{"compound": "4H-carborundum", "space_group": "No. 186", "system": "C interstitial, 4H, q = -2, C1 defect symmetry", "method": "DFT-r2SCAN", "C-C bond distance at the defect site [Å]": 1.472, "net spin magnetic moment [μB]": 0}
{"compound": "low quartz (silicon(IV) oxide)", "system": "C-on-O substitution adjacent to a C-on-O substitution, defect charge -1, C1 point symmetry", "method": "RPBE at r2SCAN's lattice", "C-C bond distance at the defect site [Å]": 1.496}
{"compound": "β-trisilicon tetranitride", "system": "C-on-Si substitution adjacent to a C-on-N substitution, defect charge -3, C1 point symmetry", "method": "PBEsol at r2SCAN's lattice", "remark": "further local modes may be missing", "C-C bond distance at the defect site [Å]": 1.377}
{"compound": "pristine TiN(100)", "system": "C atom (bonded to 2 C and S) of intact adsorbed PhSH, coverage 0.86 × 10¹⁴ cm⁻²", "method": "r2SCAN+rVV10", "interatomic distance between bonded C atoms [Å]": 1.40, "length of the C–S bond [Å]": 1.77, "height relative to the topmost heavy atom of the surface before adsorption [Å]": 2.8}
{"compound": "m-zirconium(IV) oxide", "system": "C-on-O substitution adjacent to a C-on-O substitution, charge state 0, on 4-fold and 3-fold coordinated O sites, C1 symmetry", "method": "DFT-r2SCAN", "C-C bond distance at the defect site [Å]": 1.370, "net spin magnetic moment [μB]": 0}
{"compound": "monoclinic hafnium(IV) oxide", "system": "C-on-O substitution adjacent to a C-on-O substitution, charge state +2, 3-fold coordinated O site, C1 symmetry", "method": "HSE06 at r2SCAN's lattice", "C-C bond distance at the defect site [Å]": 1.242}